{"compound": "Mo", "space_group": "No. 229", "system": "freestanding 1.18-nm-thick (111)-oriented thin film, 13 monolayers, 300 K, transport along [1-21]", "method": "PBEsol on rescaled r2SCAN geometries", "remark": "not checked against measurements", "width-normalised ballistic conductance for a chemical potential shift of -0.2 eV [G₀/nm]": 10.2, "width-normalised ballistic conductance for a chemical potential shift of -0.1 eV [G₀/nm]": 9.46, "width-normalised ballistic conductance for a chemical potential shift of +0.1 eV [G₀/nm]": 6.86, "width-normalised ballistic conductance for a chemical potential shift of +0.2 eV [G₀/nm]": 8.42}
{"compound": "Ag", "space_group": "No. 225", "system": "freestanding 0.47-nm-thick (111)-oriented thin film, 2 monolayers, 300 K, transport along [10-1]", "method": "RPBE on rescaled r2SCAN geometries", "remark": "not checked against measurements", "ballistic-limit G/W [G₀/nm]": 5.78, "area-specific ballistic conductance G_bal/A [×10¹⁵ S/m²]": 0.922, "ballistic G/A as a fraction of the bulk value": 1.06, "σ/σ_bulk (same constant τ)": 1.04}
{"compound": "MoSi2", "space_group": "No. 139", "system": "freestanding 3.13-nm-thick (001)-oriented thin film, 24-atomic-layer slab, both surfaces Si-terminated, unrelaxed spacing of 1.29 Å to the subsurface Mo layer, T = 300 K, transport along [010]", "method": "DFT (r2SCAN)", "remark": "not checked against measurements", "ballistic-limit G/W [G₀/nm]": 6.75, "area-specific ballistic conductance G_bal/A [×10¹⁵ S/m²]": 0.167, "ballistic G/A as a fraction of the bulk value": 1.54, "σ/σ_bulk (same constant τ)": 1.38}
{"compound": "W", "space_group": "No. 229", "system": "freestanding 2.24-nm-thick (110)-oriented thin film, 10 monolayers, 300 K, transport along [001]", "method": "PBEsol + non-self-consistent spin-orbit coupling on rescaled r2SCAN geometries", "remark": "not checked against measurements", "width-normalised ballistic conductance for a chemical potential shift of -0.2 eV [G₀/nm]": 28.0, "width-normalised ballistic conductance for a chemical potential shift of -0.1 eV [G₀/nm]": 27.8, "width-normalised ballistic conductance for a chemical potential shift of +0.1 eV [G₀/nm]": 29.4, "width-normalised ballistic conductance for a chemical potential shift of +0.2 eV [G₀/nm]": 31.7}
{"compound": "Pt", "space_group": "No. 225", "system": "freestanding 0.23-nm-thick (111)-oriented thin film, thickness 1 ML, temperature 300 K, current direction [1-21]", "method": "RPBE on rescaled PBEsol geometries", "remark": "not checked against measurements", "ballistic-limit G/W [G₀/nm]": 7.30, "area-specific ballistic conductance G_bal/A [×10¹⁵ S/m²]": 2.45, "ballistic G/A as a fraction of the bulk value": 1.20, "σ/σ_bulk (same constant τ)": 1.83}
{"compound": "RuAl", "space_group": "No. 221", "system": "freestanding 1.81-nm-thick (111)-oriented thin film, 21 atomic planes, both outermost planes Al, [1-21] transport at 300 K", "method": "DFT (r2SCAN)", "remark": "not checked against measurements", "ballistic-limit G/W [G₀/nm]": 19.1, "area-specific ballistic conductance G_bal/A [×10¹⁵ S/m²]": 0.817, "ballistic G/A as a fraction of the bulk value": 0.597, "σ/σ_bulk (same constant τ)": 0.363}
{"compound": "NbAs", "space_group": "No. 109", "system": "freestanding 1.13-nm-thick (112)-oriented thin film, [11-1] transport at 300 K, 10 atomic planes, top and bottom surfaces differ, upper one terminated by Nb", "method": "RPBE on rescaled r2SCAN geometries", "remark": "not checked against measurements; functionals differ widely on its moments", "ballistic-limit G/W [G₀/nm]": 3.32, "area-specific ballistic conductance G_bal/A [×10¹⁵ S/m²]": 0.225, "ballistic G/A as a fraction of the bulk value": 7.07, "σ/σ_bulk (same constant τ)": 3.54, "relative contribution of the majority spin channel to the total ballistic conductance [%]": 52}
{"compound": "Nb", "space_group": "No. 229", "system": "freestanding 3.05-nm-thick (110)-oriented thin film, 13 monolayers, 300 K, transport along [001]", "method": "RPBE on rescaled r2SCAN geometries", "remark": "not checked against measurements", "width-normalised ballistic conductance for a chemical potential shift of -0.2 eV [G₀/nm]": 72.9, "width-normalised ballistic conductance for a chemical potential shift of -0.1 eV [G₀/nm]": 72.2, "width-normalised ballistic conductance for a chemical potential shift of +0.1 eV [G₀/nm]": 62.6, "width-normalised ballistic conductance for a chemical potential shift of +0.2 eV [G₀/nm]": 57.5}
{"compound": "Au", "space_group": "Fm-3m", "system": "free-standing 0.95 nm thick (111) film, 4 atomic layers, 300 K, current along [1-21]", "method": "PBEsol + non-self-consistent spin-orbit coupling on rescaled r2SCAN geometries", "remark": "not checked against measurements", "ballistic-limit G/W [G₀/nm]": 10.7, "area-specific ballistic conductance G_bal/A [×10¹⁵ S/m²]": 0.880, "ballistic G/A as a fraction of the bulk value": 0.996, "σ/σ_bulk (same constant τ)": 1.01}
{"compound": "TiSi2", "space_group": "Fddd", "system": "free-standing 2.34 nm thick (001) film, with a the shortest axis and c the longest, 11 atomic layers, 300 K, current along [100]", "method": "PBEsol on rescaled r2SCAN geometries", "remark": "not checked against measurements", "ballistic-limit G/W [G₀/nm]": 15.3, "area-specific ballistic conductance G_bal/A [×10¹⁵ S/m²]": 0.509, "ballistic G/A as a fraction of the bulk value": 0.756, "σ/σ_bulk (same constant τ)": 0.558}
{"compound": "CoSi", "space_group": "P213", "system": "free-standing 1.75 nm thick (100) film, 32 atomic layers, both faces Co/Si-terminated and cut 1.32 Å above the next Co/Si layer, 300 K, current along the less conductive in-plane <100> axis", "method": "RPBE on rescaled r2SCAN geometries", "remark": "not checked against measurements; functionals differ widely on its moments", "width-normalised ballistic conductance for a chemical potential shift of -0.2 eV [G₀/nm]": 5.45, "width-normalised ballistic conductance for a chemical potential shift of -0.1 eV [G₀/nm]": 5.27, "width-normalised ballistic conductance for a chemical potential shift of +0.1 eV [G₀/nm]": 4.17, "width-normalised ballistic conductance for a chemical potential shift of +0.2 eV [G₀/nm]": 3.96}
{"compound": "CoAl", "space_group": "No. 221", "system": "freestanding 0.8-nm-thick (110)-oriented thin film, 4 layers of atoms, upper face decorated with ordered nitrogen adatoms (8.9 nm⁻²), J ∥ [001], T = 300 K", "method": "DFT (PBEsol)", "remark": "not checked against measurements; the adsorbed layer is unstable against desorbing as molecules", "width-normalised ballistic conductance for a chemical potential shift of -0.2 eV [G₀/nm]": 7.19, "width-normalised ballistic conductance for a chemical potential shift of -0.1 eV [G₀/nm]": 4.47, "width-normalised ballistic conductance for a chemical potential shift of +0.1 eV [G₀/nm]": 5.75, "width-normalised ballistic conductance for a chemical potential shift of +0.2 eV [G₀/nm]": 5.56}
{"compound": "TaP", "space_group": "No. 109", "system": "freestanding 0.65-nm-thick (112)-oriented thin film, [1-10] transport at 300 K, 6 atomic planes, top and bottom surfaces differ, upper one terminated by Ta", "method": "PBEsol on rescaled r2SCAN geometries", "remark": "not checked against measurements; functionals differ widely on its moments", "ballistic-limit G/W [G₀/nm]": 3.55, "area-specific ballistic conductance G_bal/A [×10¹⁵ S/m²]": 0.425, "ballistic G/A as a fraction of the bulk value": 7.83, "σ/σ_bulk (same constant τ)": 3.34}
{"compound": "Ru", "space_group": "No. 194", "system": "freestanding 1.71-nm-thick (0001)-oriented thin film, 8 layers of atoms, upper face decorated with ordered nitrogen adatoms (7.9 nm⁻²), J ∥ [1-100], T = 300 K", "method": "RPBE on rescaled r2SCAN geometries", "remark": "not checked against measurements", "width-normalised ballistic conductance for a chemical potential shift of -0.2 eV [G₀/nm]": 27.8, "width-normalised ballistic conductance for a chemical potential shift of -0.1 eV [G₀/nm]": 28.3, "width-normalised ballistic conductance for a chemical potential shift of +0.1 eV [G₀/nm]": 29.2, "width-normalised ballistic conductance for a chemical potential shift of +0.2 eV [G₀/nm]": 30.6}
{"compound": "Ta", "space_group": "Im-3m", "system": "free-standing 1.17 nm thick (110) film, 5 atomic layers, with 6.5 N atoms/nm² adsorbed in an ordered layer on the top face, 300 K, current along [001]", "method": "PBEsol on rescaled r2SCAN geometries", "remark": "not checked against measurements", "width-normalised ballistic conductance for a chemical potential shift of -0.2 eV [G₀/nm]": 22.5, "width-normalised ballistic conductance for a chemical potential shift of -0.1 eV [G₀/nm]": 22.2, "width-normalised ballistic conductance for a chemical potential shift of +0.1 eV [G₀/nm]": 19.6, "width-normalised ballistic conductance for a chemical potential shift of +0.2 eV [G₀/nm]": 19.1}
{"compound": "WC", "space_group": "P-6m2", "system": "free-standing 0.51 nm thick (10-10) film, 4 atomic layers, unlike faces with the top one C-terminated, 300 K, current along [0001]", "method": "PBEsol + non-self-consistent spin-orbit coupling on rescaled r2SCAN geometries", "remark": "not checked against measurements; functionals differ widely on its moments; run without spin, though it may be magnetic", "width-normalised ballistic conductance for a chemical potential shift of -0.2 eV [G₀/nm]": 7.51, "width-normalised ballistic conductance for a chemical potential shift of -0.1 eV [G₀/nm]": 7.85, "width-normalised ballistic conductance for a chemical potential shift of +0.1 eV [G₀/nm]": 7.36, "width-normalised ballistic conductance for a chemical potential shift of +0.2 eV [G₀/nm]": 6.94}
{"compound": "Cu3Al", "space_group": "No. 59", "system": "freestanding 0.21-nm-thick (100)-oriented thin film, axis convention: a shorter than b, atomic layers: 1, temperature: 300 K, transport direction: [010]", "method": "RPBE on rescaled r2SCAN geometries", "remark": "not checked against measurements", "ballistic-limit G/W [G₀/nm]": 3.30, "area-specific ballistic conductance G_bal/A [×10¹⁵ S/m²]": 1.19, "ballistic G/A as a fraction of the bulk value": 1.25, "σ/σ_bulk (same constant τ)": 1.19}
{"compound": "NiSi2", "space_group": "No. 225", "system": "freestanding 1.55-nm-thick (111)-oriented thin film, 15-atomic-layer slab, both surfaces Si-terminated, unrelaxed spacing of 0.78 Å to the subsurface Ni layer, T = 300 K, transport along [1-21]", "method": "RPBE on rescaled r2SCAN geometries", "remark": "not checked against measurements", "width-normalised ballistic conductance for a chemical potential shift of -0.2 eV [G₀/nm]": 8.75, "width-normalised ballistic conductance for a chemical potential shift of -0.1 eV [G₀/nm]": 9.53, "width-normalised ballistic conductance for a chemical potential shift of +0.1 eV [G₀/nm]": 10.8, "width-normalised ballistic conductance for a chemical potential shift of +0.2 eV [G₀/nm]": 11.0}
{"compound": "TaN", "space_group": "P-6m2", "system": "free-standing 0.43 nm thick (0001) film, 3 atomic layers, both faces Ta-terminated, 300 K, current along [1-100]", "method": "RPBE on rescaled r2SCAN geometries", "remark": "not checked against measurements; functionals differ widely on its moments", "ballistic-limit G/W [G₀/nm]": 7.24, "area-specific ballistic conductance G_bal/A [×10¹⁵ S/m²]": 1.29, "ballistic G/A as a fraction of the bulk value": 31.1, "σ/σ_bulk (same constant τ)": 25.9, "relative contribution of the majority spin channel to the total ballistic conductance [%]": 33}
{"compound": "Al", "space_group": "No. 225", "system": "freestanding 1.15-nm-thick (111)-oriented thin film, 5 monolayers, 300 K, transport along [1-21]", "method": "RPBE on rescaled r2SCAN geometries", "remark": "not checked against measurements", "width-normalised ballistic conductance for a chemical potential shift of -0.2 eV [G₀/nm]": 20.7, "width-normalised ballistic conductance for a chemical potential shift of -0.1 eV [G₀/nm]": 20.8, "width-normalised ballistic conductance for a chemical potential shift of +0.1 eV [G₀/nm]": 20.9, "width-normalised ballistic conductance for a chemical potential shift of +0.2 eV [G₀/nm]": 21.0}
{"compound": "CuAl2", "space_group": "No. 140", "system": "freestanding 0.57-nm-thick (110)-oriented thin film, 5-layer slab, Al-terminated on both sides, outermost Al–Al interlayer spacing 1.35 Å before relaxation, ordered F adlayer on the top surface at 4.9 atoms/nm², transport along [001] at 300 K", "method": "RPBE on rescaled r2SCAN geometries", "remark": "not checked against measurements", "width-normalised ballistic conductance for a chemical potential shift of -0.2 eV [G₀/nm]": 3.48, "width-normalised ballistic conductance for a chemical potential shift of -0.1 eV [G₀/nm]": 4.25, "width-normalised ballistic conductance for a chemical potential shift of +0.1 eV [G₀/nm]": 4.71, "width-normalised ballistic conductance for a chemical potential shift of +0.2 eV [G₀/nm]": 3.89}
{"compound": "CoSi2", "space_group": "Fm-3m", "system": "free-standing 1.84 nm thick (111) film, 18 atomic layers, both faces Si-terminated and cut 0.77 Å above the next Co layer, with 8.2 N atoms/nm² adsorbed in an ordered layer on the top face, 300 K, current along [10-1]", "method": "PBEsol on rescaled r2SCAN geometries", "remark": "not checked against measurements", "width-normalised ballistic conductance for a chemical potential shift of -0.2 eV [G₀/nm]": 16.8, "width-normalised ballistic conductance for a chemical potential shift of -0.1 eV [G₀/nm]": 15.5, "width-normalised ballistic conductance for a chemical potential shift of +0.1 eV [G₀/nm]": 14.7, "width-normalised ballistic conductance for a chemical potential shift of +0.2 eV [G₀/nm]": 13.6}
{"compound": "Ir", "space_group": "Fm-3m", "system": "free-standing 0.89 nm thick (111) film, 4 atomic layers, 300 K, current along [1-21]", "method": "RPBE on rescaled r2SCAN geometries", "remark": "not checked against measurements", "width-normalised ballistic conductance for a chemical potential shift of -0.2 eV [G₀/nm]": 20.0, "width-normalised ballistic conductance for a chemical potential shift of -0.1 eV [G₀/nm]": 19.3, "width-normalised ballistic conductance for a chemical potential shift of +0.1 eV [G₀/nm]": 18.1, "width-normalised ballistic conductance for a chemical potential shift of +0.2 eV [G₀/nm]": 18.5}
{"compound": "IrSi", "space_group": "No. 62", "system": "freestanding 0.42-nm-thick (101)-oriented thin film, 6-atomic-layer slab, both surfaces Ir-terminated, unrelaxed spacing of 0.21 Å to the subsurface Si layer, T = 300 K, transport along [10-1]", "method": "RPBE on rescaled r2SCAN geometries", "remark": "not checked against measurements; partly reconstructed from the ideal cut", "width-normalised ballistic conductance for a chemical potential shift of -0.2 eV [G₀/nm]": 2.14, "width-normalised ballistic conductance for a chemical potential shift of -0.1 eV [G₀/nm]": 2.18, "width-normalised ballistic conductance for a chemical potential shift of +0.1 eV [G₀/nm]": 1.78, "width-normalised ballistic conductance for a chemical potential shift of +0.2 eV [G₀/nm]": 2.41}